Simulation summary

Within r²SCAN, Be5CO5 (space group Imm2, orthorhombic) is found to have a net magnetic moment μ of 0.0 μB per atom. Within r²SCAN+rVV10, Pb3MgSe2S2 (space group I4/mmm) is found to have a B0 of 59 GPa.